Calculated properties

1. TaWMoP3 (Amm2), +1.2% uniaxial strain along [100]: PET-MAD-S 1.6 (machine-learned potential) strain energy 2.249 meV per atom, uniaxial normal stress (compression negative) 4.176 GPa
2. PtNiGeSi (Pm), +3% biaxial strain in the (100) plane, other dimensions held: PET-OMat-S (machine-learned potential) strain energy 21.87 meV per atom, average in-plane stress (tensile positive) 7.353 GPa
3. FeNiB2 (Pmn21), +2% biaxial strain in the (001) plane, other dimensions held: SevenNet-0 (machine-learned potential) strain energy 10.10 meV per atom, average in-plane stress (tensile positive) 9.605 GPa
4. Zn4MgCaAs4 (P2/m), +0.75% shear strain between [100] and [010]: PBE strain energy 0.070 meV per atom, τ 0.144 GPa
5. gamma-platinum dibismuthide, -2% biaxial strain in the (0001) plane: PET-MAD-S 1.6 (machine-learned potential) strain energy 5.120 meV per atom, average in-plane stress (tensile positive) -1.587 GPa
6. tetragonal barium titanium oxide, +1% uniaxial strain along [100], other dimensions held: rigid-ion Morse (force field) (remark: doubtful) strain energy 0.880 meV per atom, uniaxial normal stress (compression negative) 2.163 GPa
7. monostrontium ruthenate (C2/m), -1% biaxial strain in the (100) plane: MACE-MPA-0 (machine-learned potential) strain energy 0.542 meV per atom, average in-plane stress (tensile positive) -0.663 GPa
8. TiSiO4 (Cmmm), -1.5% biaxial strain in the (010) plane: rigid-ion Morse (force field) strain energy 9.037 meV per atom, average in-plane stress (tensile positive) -10.58 GPa
9. AuInO2 (P63/mmc), +2.4% uniaxial strain along [11-20]: PBEsol strain energy 2.878 meV per atom, uniaxial normal stress (compression negative) 2.758 GPa
10. Cu9Ni (P-6m2), +2% uniaxial strain along [11-20]: EAM (force field) strain energy 1.705 meV per atom, uniaxial normal stress (compression negative) 2.186 GPa
11. magnesia, -1.2% biaxial strain in the (111) plane: PET-OMAD-S (machine-learned potential) strain energy 3.517 meV per atom, average in-plane stress (tensile positive) -5.059 GPa
12. rock salt indium(III) nitride, +1.5% biaxial strain in the (001) plane, other dimensions held: RPBE strain energy 5.653 meV per atom, average in-plane stress (tensile positive) 4.562 GPa
13. Pb2TlIr2 (P-3m1), +2.4% uniaxial strain along [0001], other dimensions held: PBE (remark: doubtful: it includes the strain energy of another functional's geometry) strain energy -22.48 meV per atom
14. MoHf3N2 (Amm2), +1.2% uniaxial strain along [001]: PET-OMat-S (machine-learned potential) strain energy 1.978 meV per atom, uniaxial normal stress (compression negative) 3.564 GPa
15. VMo2Ta3C6 (Pm), -3% biaxial strain in the (100) plane: SevenNet-0 (machine-learned potential) strain energy 18.16 meV per atom, average in-plane stress (tensile positive) -9.420 GPa
16. SrGa2Se4 (Cccm), +1.2% biaxial strain in the (010) plane: MACE-MPA-0 (machine-learned potential) strain energy 2.010 meV per atom, average in-plane stress (tensile positive) 0.927 GPa
17. Al3AsSb2 (Imm2), +1.6% biaxial strain in the (001) plane: PET-OMat-S (machine-learned potential) strain energy 3.723 meV per atom, average in-plane stress (tensile positive) 1.297 GPa
18. alpha-PbO2-type titania, -0.5% uniaxial strain along [001]: Buckingham (force field) strain energy 0.211 meV per atom, uniaxial normal stress (compression negative) -1.362 GPa
19. Pb3CdS4 (Pmmm), +2% biaxial strain in the (001) plane, other dimensions held: SevenNet-0 (machine-learned potential) strain energy 7.465 meV per atom, average in-plane stress (tensile positive) 2.248 GPa
20. CuAu-type GaInAs2, +0.75% biaxial strain in the (001) plane: revPBE strain energy 0.680 meV per atom, average in-plane stress (tensile positive) 0.596 GPa
21. ZnCd4MgS6 (P3m1), +2.4% biaxial strain in the (10-10) plane, other dimensions held: PET-MAD-S 1.6 (machine-learned potential) strain energy 11.39 meV per atom, average in-plane stress (tensile positive) 3.048 GPa
22. AlInO3 (R3c), +0.75% biaxial strain in the (0001) plane: PBEsol strain energy 1.491 meV per atom, average in-plane stress (tensile positive) 3.388 GPa
23. BaSr2Sn3O9 (P4/mmm), +3% biaxial strain in the (001) plane, other dimensions held: rigid-ion Morse (force field) strain energy 25.62 meV per atom, average in-plane stress (tensile positive) 9.215 GPa
24. Zr2GeSiS2 (P-4m2), -1.6% biaxial strain in the (001) plane: PBEsol strain energy 8.548 meV per atom, average in-plane stress (tensile positive) -5.166 GPa
25. CdZnTe2 (P3m1), -0.8% biaxial strain in the (0001) plane: PET-OMat-S (machine-learned potential) strain energy 1.041 meV per atom, average in-plane stress (tensile positive) -0.652 GPa
26. Cu5Pd5EuK (Cmm2), +0.75% biaxial strain in the (001) plane: PET-OMat-S (machine-learned potential) strain energy 0.845 meV per atom, average in-plane stress (tensile positive) 1.022 GPa
27. BaTeF6 (Fdd2), +1% uniaxial strain along [010]: PBEsol strain energy 0.136 meV per atom, uniaxial normal stress (compression negative) 0.606 GPa
28. Al3SbAs2 (P3m1), +2.25% shear strain between [11-20] and [1-100]: PBEsol strain energy 1.504 meV per atom, τ 0.859 GPa
29. Al2Ni9Pd (P4/mmm), -2% biaxial strain in the (001) plane: EAM (force field) strain energy 4.537 meV per atom, average in-plane stress (tensile positive) -3.205 GPa
30. Cu3Ni2 (C2/m), -4.5% biaxial strain in the (001) plane: PBEsol strain energy 42.61 meV per atom, average in-plane stress (tensile positive) -14.29 GPa
31. WPO5 (Pnma), +1% biaxial strain in the (001) plane: PET-OMAD-S (machine-learned potential) strain energy 1.838 meV per atom, average in-plane stress (tensile positive) 2.064 GPa
32. Ni2Pd (P-3m1), +1% uniaxial strain along [0001]: PET-OMat-S (machine-learned potential) strain energy 1.034 meV per atom, uniaxial normal stress (compression negative) 2.644 GPa